Simulation summary

We ran DFT-HSE06 on a neutral Sc-on-Ga antisite in Sc3PtGa2Al3 (P-62m) (27-atom cell) (remark: doubtful: the average over energy may be far from the value at the Fermi level itself, and can even change the other way) and found that its electronic density of states near the Fermi level (within about 0.4 eV) is 0.328 states/eV per atom.

We ran DFT-r2SCAN on Ga substituting for In in Nb3In (Pm-3n) (1 in 8) and found that its electronic density of states near the Fermi level (within about 0.4 eV) is 1.227 states/eV per atom.

We ran HSE12s on a neutral Mg vacancy in Mg2RuPt9 (P4/mmm) (24-atom cell) and found that its electronic density of states near the Fermi level (within about 0.4 eV) is 0.628 states/eV per atom.

We ran r2SCAN+rVV10 on Ga substituting for Si in Ti3Si (Cmcm) (1 in 8) and found that its electronic density of states near the Fermi level (within about 0.4 eV) is 0.889 states/eV per atom.